DFT results

DFT (r2SCAN) gives CaS4V2 in #62 a ΔEf of -1.5 eV atom⁻¹.
DFT (r2SCAN) predicts that Au9In4 in #215 (+3% biaxial strain in the (001) plane) (remark: doubtful) has an average nearest-neighbor distance of 2.810 Å, a minimum distance from In to its nearest neighbors of 2.767 Å and a maximum distance from In to its first-shell neighbors of 3.271 Å.
DFT-PBEsol gives CoRh3 in #221 (+0.75% uniaxial strain along [110]) a calculated VBM–CBM gap of 0.0 eV.
hybrid DFT (HSE06) gives Mn2Al2Si in P-3m1 an average DOS within approximately ±0.2 eV of the Fermi level of 0.344 states/eV per atom, an electron spin polarization in an energy window around EF of -31.25 % and a maximum atom-resolved spin moment of 3.646 μ_B.
hybrid DFT (HSE06) gives InNbP2O8 in C2/m (at 6 GPa) a unit-cell edge length a of 8.144 Å, a b-axis length of 5.195 Å, a cell length c of 7.724 Å, a density of 4.062 g/cc, an average nearest-neighbor distance of 1.657 Å and a minimum distance from O to its nearest neighbors of 1.466 Å.
DFT-PBEsol gives Ba3C3N3Rh in #176 (+1.6% uniaxial strain along [11-20], other dimensions held) a hole conductivity effective mass (directional harmonic mean) of 1.374 mₑ, a strain-induced change in total energy of 1.185 meV per atom and a longitudinal stress in uniaxial tension (+) or compression (−) of 1.444 GPa.
DFT (r2SCAN) gives Pd2AuAl in P4/mmm a ΔEf of -0.6 eV atom⁻¹.
PET-MAD-S 1.6 (machine-learned potential) predicts that AgAu2CaIn3Y2 in #44 has a ΔEf of -0.7 eV atom⁻¹.
DFT-PBEsol gives In3Te2S2 in C2/m (on the lattice of Y3Te2S2) an average DOS within approximately ±0.2 eV of the Fermi level of 0.283 states/eV per atom.
DFT-PBEsol gives LiTe2V in #194 (on the lattice of LiNbTe2) an elastic tensor component C33 of 64.94 GPa, an elastic tensor component C44 of 26.90 GPa, a ν_VRH of 0.216, a longitudinal wave velocity of the polycrystalline aggregate of 3.727 km/s, a speed of sound (shear waves, polycrystal) of 2.242 km/s and a Debye temperature ΘD from the average sound velocity of 263.4 K.
hybrid DFT (HSE06) gives antifluorite ORb2 (at 0.5 GPa) a calculated smallest direct gap of 3.395 eV.
DFT (r2SCAN) gives HfV2C2 in C2/m (Immm order) an average DOS within approximately ±0.4 eV of the Fermi level of 0.361 states/eV per atom.